Simulation summary

formula	symmetry	case	method	γ_surf [J/m²]
Ti2SnO6	P-31m	(10-11) surface	DFT-r2SCAN	0.95
CoV8	R-3	(5-1-43) surface	DFT-r2SCAN	2.80